A freestanding sheet of TiHf2Te6 (#12) (2-layer) was studied in rVV10, where its density of states N(E) averaged over approximately EF ± 0.2 eV equals 0.345 states/eV per atom. Within r2SCAN+rVV10, C54 TiGe2 (Fddd) is found to have a density of states N(E) averaged over approximately EF ± 0.2 eV of 0.328 states/eV per atom. Within GGA-PBEsol, cobalt substituting for tin in perovskite SnBaO3 (site fraction 1/8) is found to have a total magnetization of the cell of 5 μ_B and a highest spin moment of any atom of 3.068 μ_B. In5NAs3Sb (#8) was studied in r²SCAN, where its average volume per atom equals 26.5 Å^3/atom.